DFT results

Calculations on KHS (potassium bisulfide) [P2<sub>1</sub>/m] with DFT-r2SCAN yield a volume per atom of 23 Å3/atom.
Calculations on Ta<sub>3</sub>W<sub>2</sub>Zr [P4/mmm] (+2% uniaxial strain along [001]) with DFT-HSE06 yield a volume per atom of 18 Å3/atom.